We ran PBE0-D3(BJ)/SMD//B3LYP-D4 with no outer waters on the aqueous conversion of [NbO(C4H4O6)(OH)2]⁻ (distorted octahedral, singlet, ligand bound by 1 alcohol OH and 2 carboxyl O, protonated at alcohol O and coordinated alcohol O) to [NbO(C4H3O6)(OH)(H2O)]⁻ (octahedral, singlet, ligand bound by 1 alcohol O and 2 carboxyl O, protonated at alcohol O) (balanced by liquid water; ligand, in any protonation state: L-tartrate) (remark: not checked against measurements) and found that its standard free energy change ΔG° at 25 °C is 8.5 kJ/mol.